Calculated properties

With DFT (PBE), we obtain for CoPtAsI (space group P3m1) a formation energy per atom of 0.10 eV per atom.
Calculations on KAuTe5 (space group Ibam) with DFT (PBE) yield a formation energy per atom of -0.26 eV per atom.
Calculations on Ca3In2Bi4 (space group Pnnm) with r2SCAN+rVV10 (remark: doubtful: it includes the strain energy of another functional's geometry) yield a formation energy per atom of -0.64 eV per atom.
With DFT (PBE), we obtain for tetragonal MnFePtNi (space group P4mm, no. 99) (remark: doubtful: it includes the strain energy of another functional's geometry) a formation energy per atom of -0.12 eV per atom.